formula	space group	functional	X-ray linear dichroism (XLD) at the oxygen K edge [Mb]	BSE core-exciton binding energy of the first O K-edge peak [eV]
LuYO$_{2}$(O$_{2}$)	Cm, No. 8	BSE on r²SCAN	1.44	1.2